With r²SCAN, we obtain for a (101)-oriented SrCu₂GeSi surface (I4mm, no. 107) (terminated by Cu over Ge and, on the other side, terminated by Sr over Cu and Si) an average surface energy of 1.18 J/m2 and a mean surface stress (fxx + fyy)/2 (tension positive) of 0.9 N/m. Calculations on a substitutionally disordered alloy of FeCo₀.₅Si₀.₅ (Pm3̄m, no. 221) with r²SCAN yield an average magnitude of the local Fe spin moment (atomic spheres) of 2.22 μB, an average magnitude of the local Co spin moment (atomic spheres) of 2.04 μB and an average magnitude of the local Si spin moment (atomic spheres) of 0.07 μB. With r²SCAN with HSE06 band edges, we obtain for Li on the Mg site (Li_Mg) in MgO (in the growth that favours it most) (remark: further charges may be stable) a formation energy with the Fermi level at midgap of -0.78 eV. With r²SCAN, we obtain for the Be–C complex (Be_B–C_N) in BN (F4̄3m, no. 216) an acceptor ionization energy (-/0) of 0.92 eV and a transition level ε(2-/-) measured from the VBM of 2.73 eV.